Calculated properties

Au<sub>2</sub>Ba (P6/mmm, #191) / PW91 / ΔH<sub>f</sub> -0.77 eV/atom
Cu<sub>3</sub>Mg<sub>4</sub>O<sub>7</sub> (R-3m, #166) / PBEsol (remark: doubtful: it includes the strain energy of another functional's geometry) / ΔH<sub>f</sub> -1.75 eV/atom
InAlCu<sub>2</sub>Te<sub>4</sub> (I-4, #82) / PET-OMat-S (machine-learned potential) / ΔH<sub>f</sub> -0.31 eV/atom
Pb2ZrGeO6 (Amm2) / LDA (remark: doubtful: it includes the strain energy of another functional's geometry) / ΔH<sub>f</sub> -2.25 eV/atom